Calculated properties

At the HSE06 level, rhombohedral ordered WAs2Te1.5Se0.5 (R3m) shows a computed band gap of 0.94 eV.
At the r²SCANh level, orthorhombic Sc3BO6 (Pnma) shows a computed least direct gap of 5.99 eV, a density of 3.72 g/cm³ and an energy above competing phases of 33 meV/atom.
At the r2SCAN level, interstitial He in MgTa2O6 (R3) (remark: in a cell of 18 atoms) shows a binding energy of one added He atom of -0.37 eV and a volume that one added He atom takes up of 3.2 Å³.
At the r2SCAN level, ZrAlSi (Cmcm) shows a volume of 17.8 Å³ per atom.
According to r2SCAN, triclinic Ca7FeHf6N14 (P-1) has a net magnetic moment of 0.00 μB per atom.
According to GW (G0W0 from r²SCAN), Ge7Si (P-43m) (start: r²SCAN) has a computed band gap of 0.89 eV.
At the r2SCAN level, a (001) slab of tetragonal Ta14Nb4W6GeS3 (P4mm) shows a surface energy of 0.19 J/m².
At the r2SCAN level, FeCo8 (I4/mmm) shows a computed band gap of 0.00 eV.
At the r2SCAN level, rhombohedral BN (R3m) shows an energy above competing phases of 66 meV/atom.
According to r2SCAN, CsKSc8Zr6N16 (P2/m) has a shear modulus of 110 GPa and a Young's modulus of 274 GPa.
According to DD-r²SCANH with spin-orbit coupling, rhombohedral YGaF6 (R-3) has a computed band gap of 12.99 eV.
At the r2SCAN level, a (112) slab of tetragonal NaLaTa2O7 (P4122) shows a surface energy of 1.40 J/m².